Simulation summary

Au1 N1 Sr2 [Cmcm], Cu in dilute solid solution by r2SCAN (remark: it replaces Au; with a chemical potential of -0.93 eV for the replaced atom) -> solution energy relative to the elemental solute 0.56 eV
AgBiP2S6 [P-1], (101) surface, ending in AgS2 over Bi by r2SCAN+rVV10 -> average surface stress (f_xx + f_yy)/2 (positive in tension) 0.0 N/m
(211)-oriented Mn1 Nb6 Rh1 surface [Pm3̄], outermost layer 2 Nb, subsurface Nb₂MnRh by r2SCAN -> local magnetic moment of the topmost Mn atoms 3.95 μ_B
HgCdTe2 [P3m1], Te on Cd's site by r2SCAN+rVV10 with HSE06 band edges (remark: further charges may be stable) -> unpaired electron count at charge +1 1, unpaired electron count at charge 0 0.00
(010)-oriented Ag1 F5 Si1 surface [C2/c], outermost layer 2 F, subsurface Ag by r2SCAN -> F surface-atom displacement along the outward normal, referenced to the slab center -0.04 Å
Cu3NbSe2S2 [Cmm2], Se vacancy by r2SCAN with HSE06 band edges -> emission FWHM at 300 K for electron capture in charge state +1 0.30 eV
(001)-oriented wolframite-type magnesium molybdate surface [P2/c], outermost layer O, subsurface O by r2SCAN -> O surface-atom displacement along the outward normal, referenced to the slab center -0.22 Å
(101)-oriented Al1 Au1 V1 surface [P4/nmm], outermost layer Au, subsurface V by r2SCAN -> average surface stress (f_xx + f_yy)/2 (positive in tension) 1.0 N/m
Ba₀.₂₅Sr₀.₇₅MoO₄ [I4₁/a], randomly substituted solid solution by HSE06 -> calculated E_g^SOC 5.33 eV, calculated bowing constant of the band gap 0.03 eV
Ag3 Cu1 In4 Te8 [P4̄], neutral point defect V_Te, site 4h at 0.24 0.25 0.13, Te-rich by r2SCAN+rVV10 -> energy of formation 2.01 eV
Ba₂V₂O₇ (barium pyrovanadate) [C2/m], (110)-oriented surface, outermost layer O, subsurface O and Ba by r2SCAN -> γ_surf 0.51 J/m2
wurtzite beryllium oxide [P6₃mc], F_O–B_Be center by HSE06 (remark: B_Be–F_O(-3) can rearrange into a lower defect; B_Be–F_O(-4) can rearrange into a lower defect; B_Be–F_O(-4) may not be converged; B_Be–F_O can rearrange into a lower defect) -> transition level ε(3-/4-) measured from the VBM 8.64 eV, transition level ε(3-/4-) measured down from the CBM 0.94 eV
O12 Sc2 Se4 Sr1 [P1̄], point defect Hᵢ, in the growth that favours it most by r2SCAN with HSE06 band edges -> formation energy E_f of the defect with charge +1 for a Fermi level at the top of the valence band -1.64 eV, formation energy E_f of the defect with charge 0 for a Fermi level at the top of the valence band 1.80 eV, formation energy E_f of the defect with charge -1 for a Fermi level at the top of the valence band 4.85 eV
m-zirconium dioxide, point defect Si_Zr, in the growth that favours it most by r2SCAN with HSE06 band edges (remark: further charges may be stable) -> formation energy with the Fermi level at midgap 2.83 eV
α-quartz SiO2 [P3221], Zr on Si's site next to interstitial Na by HSE06 -> metastable transition level ε(1+/0) measured from the VBM 6.47 eV, metastable transition level ε(1+/0) measured down from the CBM 1.31 eV
K3Au3Sb2 [R-3m], Ba on K's site, site 6c at 0 0 0.42, in the growth that favours it most by r2SCAN+rVV10 with HSE06 band edges (remark: further charges may be stable) -> formation energy with the Fermi level at midgap 0.46 eV
BiGaTeO6 [P312], Sb on Te's site, in the growth that favours it most by r2SCAN with HSE06 band edges -> formation energy E_f of the defect with charge 0 for a Fermi level at the top of the valence band 1.77 eV, formation energy E_f of the defect with charge -1 for a Fermi level at the top of the valence band 1.78 eV
β-gallium(III) oxide [C2/m], point defect Arᵢ, in the growth that favours it most by r2SCAN with HSE06 band edges (remark: further charges may be stable) -> formation energy E_f of the defect with charge 0 for a Fermi level at the top of the valence band 6.74 eV
YRh2B2C [I4/mmm], (101) surface, ending in Rh over B and, on the other side, ending in Y over Rh by r2SCAN -> mean surface energy γ 2.19 J/m2, mean direction-averaged surface stress (tensile positive) 2.1 N/m
MgCdSn2P4 [I-4], (001) surface, ending in half a plane of CdSn over 2 P by r2SCAN+rVV10 -> mean surface energy γ 0.96 J/m2, height of occupied surface states above the valence-band maximum (VBM) 0.15 eV, energy separation of unfilled surface states below the conduction-band bottom 0.66 eV, mean direction-averaged surface stress (tensile positive) 0.8 N/m
(001)-oriented CrH₁₆C₈O₂Br₂ surface [P1̄], outermost layer half a layer of H, subsurface half a layer of H and C, from the bulk band edges by r2SCAN+rVV10 -> E_vac − E_VBM 2.93 eV
LaAlO₃ (LAO) [Cmcm], point defect Cl_O, site 8f at 0 0.31 0.09, in the growth that favours it most by r2SCAN with HSE06 band edges (remark: further charges may be stable) -> formation energy with the Fermi level at midgap 1.15 eV
(0001)-oriented 6H-Ba₃InRu₂O₉ surface, outermost layer half a layer of In, subsurface 3 O, from the bulk band edges by HSE06 -> electron affinity 3.97 eV
diamond cubic Si [Fd-3m], interstitial Si by HSE06 (remark: shallow levels aren't counted) -> highest stable q 2 e, lowest stable charge state -1 e
Nb2 Ta1 Te6 [C2/m] by r2SCAN+rVV10 -> exfoliation energy (E_exf) 23.8 meV/Å², E_exfoliation 94 meV per atom, monolayer density of states at the Fermi level 0.40 per eV per atom, work function of the layer 4.68 eV, net magnetic moment of the monolayer 1.39 μB per formula unit
CdSiP2 [I-42d], O on P's site by r2SCAN with HSE06 band edges (remark: further charges may be stable) -> zero-phonon line energy E_ZPL for capture of a hole by the defect with charge -1 1.58 eV, lattice relaxation energy for hole capture by the -1 charge state 0.35 eV, average phonon energy for hole capture in charge state -1 26 meV, lower bound on the HR factor for hole capture at charge -1 13.6, classical NMP hole-capture barrier (initial charge state -1) 1.09 eV, emission maximum assuming radiative hole capture by a center of charge -1 1.23 eV
Hf3 N2 O3 [Cm], point defect V_N, site 2a at 0.82 0 0.06, in the growth that favours it most by r2SCAN with HSE06 band edges (remark: further charges may be stable) -> formation energy with the Fermi level at midgap 1.81 eV
ordered Mg₀.₂Hg₀.₄Cd₀.₄Te [I4̄m2], point defect V_Cd by r2SCAN+rVV10 with HSE06 band edges (remark: further charges may be stable) -> transition level ε(2+/0) measured from the VBM 0.17 eV, transition level ε(2+/0) measured down from the CBM 0.88 eV, transition level ε(0/2-) measured from the VBM 0.19 eV, transition level ε(0/2-) measured down from the CBM 0.85 eV
Cu1 Ga1 Hg2 S4 [I4̄], point defect Hg_Cu by r2SCAN with HSE06 band edges -> transition level ε(1+/0) measured from the VBM 0.97 eV, transition level ε(1+/0) measured down from the CBM 0.00 eV
SrAl2Sb2O7 [R32], N on O's site, site 18f at -0.0 0.61 0.07 by r2SCAN with HSE06 band edges -> zero-phonon energy for electron capture at a centre of charge 0 2.33 eV, d_FC (electron capture, initial charge state 0) 0.96 eV, average phonon energy for electron capture in charge state 0 58 meV, lower bound on the Huang–Rhys factor S for electron capture in charge state 0 16.7, classical CC-diagram barrier to nonradiative electron trapping by a defect of charge 0 0.49 eV, vertical emission energy for radiative electron capture by the 0 state 1.37 eV
O6 Sc1 Y3 [Ia3̄], point defect V_O by r2SCAN with HSE06 band edges -> zero-phonon line energy E_ZPL for capture of a hole by the defect with charge +1 3.05 eV, lattice relaxation energy for hole capture by the +1 charge state 0.92 eV, average phonon energy for hole capture in charge state +1 51 meV, lower bound on the HR factor for hole capture at charge +1 17.9, classical NMP hole-capture barrier (initial charge state +1) 1.23 eV, emission maximum assuming radiative hole capture by a center of charge +1 2.13 eV
(201)-oriented Hf1 Si2 Zr2 surface [P4/mbm], outermost layer Si, subsurface Zr by r2SCAN -> Si surface-atom displacement along the outward normal, referenced to the slab center 0.00 Å